Simulation summary

r2SCAN shifted to the HSE06 gap + SOC run on rhombohedral Zn2Ra2FrF9 [#160] finished: n∞ = 1.59, high-frequency dielectric constant ε∞ = 2.54, n(589 nm) = 1.60, long-wavelength Δn = 0.005, birefringence (λ = 589 nm) = 0.005, Abbe number Vd = 86
DFT-r2SCAN run on LaF3 [P63/mmc] finished: energy offset of the second conduction band from the first = 0.00 eV, mh = 1.4 m₀, effective hole mass for density of states calculations = 2.7 m₀, valence band effective density of states Nv at 300 K = 1.1e+20 cm^-3, ΔE(VB1–VB2) = 0.35 eV
r2SCAN+rVV10 run on Fr2ZnS2 [Ibam] finished: bulk modulus = 25 GPa
r2SCAN+rVV10 run on monoclinic Tl6ICl5 [#12] finished: V/N = 33.2 Å³ per atom
DFT-r2SCAN run on Rb2Cr2UO10 [P-1] finished: electron density-of-states effective mass = 27 m₀, effective density of states in the conduction band at 300 K = 3.4e+21 cm^-3, energy offset of the second conduction band from the first = 0.00 eV, effective hole mass for density of states calculations = 15 m₀, valence band effective density of states Nv at 300 K = 1.4e+21 cm^-3, ΔE(VB1–VB2) = 0.03 eV
r2SCAN + SOC run on orthorhombic FeW3B3 [#63] finished: μ_orb of Fe (spins ∥ a) = 0.137 μB, m_orb(Fe) for M ∥ b = 0.080 μB
DFT-r2SCAN run on beta-RhLiO2 finished: stiffness coefficient c11 = 175 GPa, stiffness coefficient c12 = 112 GPa, stiffness coefficient c44 = 70.4 GPa
DFT-r2SCAN run on ZrTiBi [Cmcm] finished: absolute value of eQV_zz/h at the titanium nucleus = 8.19 MHz, highest ν_NQR(Ti) = 1.74 MHz, principal EFG component Vzz at the Bi site = -14.5 ×10²¹ V/m², (Vxx − Vyy)/Vzz at the Bi site = 0.18, absolute value of eQV_zz/h at the bismuth nucleus = 148 MHz, highest ν_NQR(Bi) = 24.7 MHz
r2SCAN+rVV10 run on monoclinic Sn2Te5 [#12] finished: modulus of elasticity in shear = 11.3 GPa, elastic modulus = 28.6 GPa, Poisson's ratio (μ) = 0.27, D_calc = 5.93 g/cm^3, bulk modulus = 19.8 GPa, elastic anisotropy (universal index) = 1.9
r2SCAN+rVV10 run on monoclinic HgN2Br2 [#12] finished: principal EFG component Vzz at the N site = -11.5 ×10²¹ V/m², (Vxx − Vyy)/Vzz at the N site = 0.01, absolute value of eQV_zz/h at the nitrogen nucleus = 5.68 MHz, highest ν_NQR(N) = 4.27 MHz, principal EFG component Vzz at the Br site = 41.7 ×10²¹ V/m², (Vxx − Vyy)/Vzz at the Br site = 0.09
DFT-r2SCAN run on hexagonal V3Ta2Ge [#194] finished: mean Bader effective charge QB of Ta = 0.40 e, mean Bader effective charge QB of V = 0.17 e, mean Bader effective charge QB of Ge = -1.29 e
DFT-HSE06 run on tetragonal CrBaSi4O10 [#130] finished: theoretical Eg (direct) = 4.26 eV